DFT results

When SnZn2Se4 (space group No. 121) is calculated with DFT-LDA, the formation energy from the elements is -0.50 eV per atom.
When silver gallium telluride (space group No. 122) (+1.2% shear strain between [100] and [001]) is calculated with HSE06 hybrid DFT, the frequency of the lowest Γ-point optical mode (negative values denote imaginary frequencies) is 33.19 cm^-1.
When Al3Ga2P5 (space group No. 8) is calculated with r2SCAN meta-GGA, the computed lowest direct bandgap is 2.381 eV.
We ran PET-OMat-S (machine-learned potential) on LiNa4I5 (space group No. 71) and found that its bulk modulus is 16 GPa.